Si(100)-(2×1), with one OH and one H on each dimer, and every OH on the same side of the row, surface Si atom (bonded to H and 2 Si, and to Sn of the adsorbate; 1.6 Å below the adsorbate-free surface's top heavy atom) beside reacted SnCl4 (split into Cl3Sn (on Si) and Cl (on Si)), coverage 0.85 per nm² by r2SCAN+rVV10 (remark: the surface is metastable, as it has a lower form; other products may be lower) -> Si-H bond distance 1.50 Å, d_Si-Si 2.34 Å, d(Si–Sn_ads) 2.59 Å